DFT results

Formula, Space group, System, Method, Remark, Result
ZrRe2, P63/mmc, -, AM05, -, density of states within about 0.4 eV of the Fermi level 0.946 states/eV per atom
MgCdZn2O4, Pmm2, "Hg substituting for Zn, 1 in 8", DFT-HSE06, doubtful: it includes the strain energy of another functional's geometry, substitution energy 2.88 eV